the reaction N2H4* + Br* → NH2NH* + HBr* on Mo(321) precovered with 6.3 Br per nm², 1.11 nm² cell | harmonic transition-state theory on r2SCAN+rVV10//rev-vdW-DF2 (remark: the same calculation in rev-vdW-DF2 missed its lab check on clean surfaces' barriers; the layer rearranges into a higher form than its reference, and a lower one may exist) | log10 k_fwd (s⁻¹ per site, unit coverages) at 200 °C -5.2 | log10 k_fwd (s⁻¹ per site, unit coverages) at 300 °C -2.0 | log10 k_fwd (s⁻¹ per site, unit coverages) at 400 °C 0.3 | lg(k_rev/s⁻¹) at 300 °C, site-normalised, unit coverages 7.0
vacant O site near the amorphous HfO₂/monolayer WSe₂ interface, at a depth of 6.3 Å in amorphous HfO₂ from interface 1, 3-fold coordinated by Hf | r2SCAN+rVV10 (remark: one site in one model; one charge is only metastable; the glass itself may hold the carrier; the same calculation in HSE06 missed its lab check) | thermodynamic charge transition level ε(+1/0) relative to the valence band maximum of monolayer WSe₂ 1.88 eV
oxidation of the Si-Si bond of SiH₂-Si by peracetic acid with HF in water, on an edge of a ten-atom silicon cage capped with H as on a (100) face (cluster model), 3 extra explicit H2O, preassociated etchant at 1 mol/L, multistep oxidation | PBE0-D3(BJ)/SMD//B3LYP-D4 (remark: this method missed its lab check) | complexation free energy at 25 °C (reactant complex minus separated reactants) 20.3 kJ/mol | free energy of the Si–O bond-forming transition state TS1 relative to the isolated reactants at 25 °C 111.0 kJ/mol | ΔGIM relative to the sum of the isolated reactants (adduct intermediate, T = 25 °C) 97.1 kJ/mol | TS2 free energy at 25 °C referenced to infinitely separated reactants (Si-O bond making, Si-Si and O-O bond breaking) 110.5 kJ/mol | ΔGPC relative to isolated reactants (T = 25 °C) -422.8 kJ/mol
the reaction Ni(Cp)* + H* → Ni* + CpH* on Al-terminated Ni2Al3(10-11) | rev-vdW-DF2 (remark: the saddle is only one stage's, and another may be higher; DFT didn't follow the whole path) | Ni-C bond length in the transition state (breaking bond) 2.93 Å | C-H separation at the saddle point for the nascent bond 1.14 Å | magnitude of the imaginary frequency at the transition state in the rigid-slab approximation 86 1/cm | Q_ads^TS (Bader, net) -3.41 e | zero-point energy contribution to the forward activation barrier 0.02 eV
In-Ga-Zn oxide (amorphous, 3:1:1 metal atomic ratio), In atom (bonded to 5 O; 3.16 Å from the defect) at an O vacancy (charge +2; the missing O was bonded to 3 In; nearest metals In at 2.4 Å, In at 2.5 Å, In at 3.0 Å, Zn at 3.1 Å and In at 3.2 Å) | r²SCAN (remark: such values missed their lab check, which had only other elements; a learned potential made the glass) | QCC C_Q for In-115 -162 MHz | electric field gradient asymmetry parameter 0.88
(101) face of α-cristobalite SiO₂ bearing 2.4 –OSi(CH3)3 and 2.4 –OH groups per square nanometer, band of the antisymmetric deformation of CH3 bonded to Si (6 modes per cell) at the reacting site before the step O-H* + HfCl4 → O-HfCl3* + HCl, slab model with a cell area of 1.6 nm² | rev-vdW-DF2 (remark: not checked against measurements; one of several forms of this termination) | IR band intensity per simulation cell (electric field along the surface normal) 4.0 km/mol
fluorinated (0001)-oriented alpha-phase Al₂O₃, fluorine areal density 10.2×10¹⁴ cm⁻², reaction Al(SCH3)2* + F* + CH3SH(g) → Al(SCH3)3* + HF(g) at a top Al atom (originally bonded to 3 F and 3 O), rebuilt surface geometry, in-plane cell area 1.37 nm² | RPBE//r2SCAN+rVV10 (remark: not checked against measurements; a state may be metastable; the surface has many rebuilt forms, and lower ones may exist) | reaction energy for uptake of the ligand 0.83 eV
CH₂CHCCH adsorbate on Ir(100) | rev-vdW-DF2 (remark: this method missed its lab check on binding energies) | harmonic Gibbs free energy of adsorption at 10 Pa and 200 °C -3.03 eV | harmonic Gibbs free energy of adsorption at 10 Pa and 300 °C -2.72 eV | harmonic Gibbs free energy of adsorption at 10 Pa and 400 °C -2.41 eV
the reactant complex of the gas-phase protolysis Hf(CH3O)(NH2)3 + NH3 → Hf(NH2)4 + CH3OH, singlet | ωB97X-D3(BJ) | ΔS(298 K, 1 bar) relative to separated reactants -136.5 J/(mol K) | q_Hirshfeld (first reactant fragment) -0.25 e
reaction AlH3(N(CH3)3)* → AlH3* + N(CH3)3* on Al-terminated RuAl(100) precovered with 13.0 F per nm², periodic surface cell of 1.07 square nanometres | harmonic transition-state theory on rev-vdW-DF2 (remark: this method missed its lab check on clean surfaces' barriers; the layer rearranges into a higher form than its reference, and a lower one may exist; an adsorbed state may be short-lived; the surface itself rearranges; only an estimate, as no saddle converged; may be too fast, as any rise to the separated fragments isn't counted) | lg(k_fwd/s⁻¹) at 200 °C -1.6 | lg(k_fwd/s⁻¹) at 300 °C 1.0 | lg(k_fwd/s⁻¹) at 400 °C 2.8
Pca2₁ HfO₂ with Sc on 12.5% and Mo on 6.25% of the cation sites, stress-free, single Hf₂₆Sc₄Mo₂O₆₄ special quasirandom structure, collective polarization reversal through the Pbcm intermediate with oxygen crossing the cation planes | r2SCAN+rVV10 | volume per cation site (TS) 32.10 Å³ | calculated band gap Eg (at the transition state) 1.6 eV
cyclo[CH2CH2CH2CH2CH2] adsorbed on Pt(111) | RPBE//rev-vdW-DF2 (remark: the same calculation in rev-vdW-DF2 missed its lab check) | ΔE_ads (negative for stable adsorption) 0.32 eV | formation energy relative to CH₄(g) and H₂(g) 4.43 eV
hexagonal GaN (P63mc) with Zr substituting for 6.25% of the Ga atoms (2.7×10²¹ cm⁻³), neutral dopants in a periodic supercell, undoped r2SCAN lattice parameters, without SOC | TASK on r2SCAN geometries (remark: the same calculation in HSE06 missed its lab check; the mass is rough, as the band is strongly mixed; dopant states pin the Fermi level, so the carrier count is an estimate) | optical effective mass of electrons m*_opt 0.509 m_e | bare plasma energy 2.08 eV
In-Ga-Zn oxide (amorphous, 4:2:3 metal atomic ratio), In atom (bonded to 6 O; 3.84 Å from the defect) at an O vacancy (charge +2; the missing O was bonded to 1 In, 1 Ga and 1 Zn; nearest metals In at 2.3 Å, Zn at 2.7 Å, Zn at 2.7 Å, Ga at 3.2 Å and Ga at 3.4 Å) | LAK on r2SCAN geometries (remark: such values missed their lab check, which had only other elements; a learned potential made the glass; includes a lasting rearrangement of the glass) | QCC C_Q for In-115 -244 MHz
In-Ga-Zn oxide (amorphous, 1:1:4 metal atomic ratio), O atom (bonded to 1 In, 1 Ga and 2 Zn; 3.91 Å from the defect) at an O vacancy holding one H (charge +1; as H on metal; the missing O was bonded to 2 In and 2 Zn; nearest metals In at 1.9 Å, Zn at 2.0 Å, Zn at 2.2 Å, In at 3.0 Å and Ga at 3.0 Å) | r²SCAN (remark: not checked against measurements; a learned potential made the glass; without the cell's charged background, about 0.2 eV higher per unit of positive charge; with the core hole its sign may differ) | ΔEB(O 1s, initial state) with respect to the pristine-film O average 0.21 eV | initial-state ΔBE(O 1s) vs. the same atom without the defect 0.12 eV
hydroxylated m-ZrO₂(1̄11), 2.3 terminal OH, 2.3 bridging OH and 2.3 H₂O nm⁻², etch step HF(g) → F (on 1 Zr) + H (on 1 O) (HF splitting its H-F bond, starting over Zr and O), lateral cell size: 1.33 nm² | HSE06-D3(BJ)//r2SCAN+rVV10 (remark: not checked against measurements) | forward barrier from the adsorbed state 0.05 eV | transition-state energy relative to the separated reactants -0.72 eV | activation energy of the reverse reaction 0.86 eV